Calculated properties

According to LDA, the In2B2PAs3 (010) surface in Cm (9.3 Å film) has an electron affinity (EA) of 4.18 eV.
At the r²SCAN+D3(BJ)-ATM level, tin substituting for bismuth in BiSF in Pnma (1 in 8) shows a total spin moment m_s of the cell of 1 Bohr magnetons and a maximum site-projected spin moment of 0.188 Bohr magnetons.
At the HSEsol level, the InNb4C2P (11-20) surface in P-6m2 (4.8 Å film) shows a density of states within about 0.2 eV of the Fermi energy of 0.429 states/eV per atom.
According to r2SCAN, copper substituting for ruthenium (next to 3 Pt and 9 Ru) in PtRu5 in P-62m (1 in 30) has a density of states within about 0.4 eV of the Fermi energy of 0.926 states/eV per atom.
According to PBEsol, the (100) surface of CaAg2SnS4 in I-42m (9.2 Å film) has an E_surf of 0.66 J m-2.
At the mBEEF level, U2RhC2 in I4/mmm shows a total magnetic moment per atom of 0.51 μB per atom.
At the revTPSS level, RuLaK2O6 in Fm-3m shows a density of states within about 0.4 eV of the Fermi energy of 0.479 states/eV per atom.
According to r2SCAN, a neutral vacant arsenic site in NpAsSe in P4/nmm (24-atom cell) (remark: doubtful) has a total spin moment m_s of the cell of 30.08 Bohr magnetons.